Simulation summary

[r²SCAN] Sr₄PtZn₃ (space group Pmm2, orthorhombic): real part of the dielectric function at 633 nm = -7.5, dielectric loss factor ε″ at 633 nm wavelength = 8.9
[r2SCAN+rVV10] C₆H₄Cl₄GaNSTe (space group P1̄, triclinic): nearest-neighbour H–C distance = 1.08 Å, nearest-neighbour N–C distance = 1.33 Å, nearest-neighbour spacing d(C–C) = 1.36 Å, nearest-neighbour C–S distance = 1.70 Å, nearest-neighbour N–Te distance = 1.96 Å, nearest-neighbour Ga–Cl distance = 2.18 Å
[r2SCAN+rVV10] CsPrS₂ (space group P6₃/mmc, hexagonal): elastic stiffness constant C11 = 76.4 GPa, elastic stiffness constant C12 = 27.7 GPa, elastic stiffness constant C13 = 25.3 GPa, elastic stiffness constant C33 = 77.4 GPa, elastic stiffness constant C44 = 23.6 GPa
[r²SCAN] TaCoRuIn (space group F4̄3m, cubic): Ta 5d orbital occupancy per atom = 3.9, occupied Ta 5d band centre relative to E_F = -2.99 eV, Co 3d orbital occupancy per atom = 7.8, occupied Co 3d band centre relative to E_F = -2.42 eV, Ru 4d orbital occupancy per atom = 7.4, occupied Ru 4d band centre relative to E_F = -2.67 eV